Simulation summary

The (100) surface of Cd2SeS [Pmn21] (4.3 Å film) was studied in DFT (r2SCAN), where its specific surface energy equals 0.3 J/m^2. The (110) face of tetragonal CrB (5.1 Å thick film) was studied in DFT (PBEsol) (remark: doubtful), where its average nearest-neighbor distance ⟨d_NN⟩ equals 1.923 Å, its vertical distance between the film's topmost and bottommost nuclei equals 4.128 Å and its shortest nearest-neighbor distance equals 1.736 Å. Within DFT (PBEsol), the Liᵢ (q = 0) defect in SiGe [Cm, #8] (Ge-rich limit, 32-atom supercell under -2% (11-20) biaxial strain ({110} of the parent cubic lattice)) (remark: doubtful) is found to have a defect formation energy of 0.2 eV. Within DFT (PBEsol), Cd₄Te₃Se [P-43m, #215] is found to have an atomic volume of 33 Å3/atom. The (001) face of TiNbN₂ [I4₁/amd, #141] (4.3 Å thick film) was studied in DFT (PBE), where its specific surface energy equals 1.1 J/m^2. Within PET-OMat-S (machine-learned potential), ZnBi₂O₆ [P4₂/mnm, #136] is found to have an atomic volume of 14 Å3/atom. HfZr2Se6 [P-31m] was studied in PBE+D3(BJ), where its E_form equals -1.3 eV/atom. Hf₄Nb₂C₃N₃ [Pm, #6] was studied in DFT (PBEsol), where its atomic volume equals 11 Å3/atom. The (110) surface of half-Heusler TiCoSb [F-43m] (10.4 Å film) was studied in DFT (r2SCAN), where its average nearest-neighbor distance ⟨d_NN⟩ equals 2.440 Å, its vertical distance between the film's topmost and bottommost nuclei equals 8.685 Å and its shortest nearest-neighbor distance equals 2.272 Å. The P(Ge) defect (next to 3 Ge and 1 Si) in Ge₂Si₃ [C2/m, #12] (site fraction 1/12) was studied in rev-vdW-DF2, where its calculated largest E_g near the Fermi energy equals 0.484 eV and its calculated energy separation between the highest filled and lowest empty states equals 0.000 eV. The (110) face of Fe₂CoPd [P4/mmm, #123] (7.8 Å thick film) was studied in DFT (PBE), where its vacuum work function equals 4.6 eV. Pb₂AlTaO₆ [P4/mmm, #123] was studied in DFT (PBEsol), where its unit cell dimension a equals 3.944 Å, its c equals 7.813 Å, its calculated density equals 9.814 g/cm3, its average nearest-neighbor distance ⟨d_NN⟩ equals 2.082 Å and its mean nearest-neighbour (NN) distance of tantalum for a coordination number of 6 equals 1.976 Å. The V(Se) (q = 0) defect (site 2 of 3) in In₂Ga₂SSe₃ [P3m1, #156] (+1% biaxial strain in the (0001) plane of the ordered structure, 32-atom supercell) was studied in PBE+D3(BJ), where its mean outward relaxation of the nearest neighbours around the defect equals -0.138 Å and its largest host-atom relaxation distance equals 0.138 Å. The (11-20) face of Ba₂Ag₂PBi [P-6m2, #187] (9.4 Å thick film) was studied in r2SCAN+D3(BJ), where its calculated minimum direct energy gap equals 0.800 eV. The (010) face of CaF₂ [Pnma, #62] (5.5 Å thick film) was studied in DFT (PBE), where its CBM depth below vacuum equals 1.8 eV. Within DFT (PBE), the (111) face of L12 Fe₃Ni (4.1 Å thick film) is found to have a vacuum work function of 4.7 eV.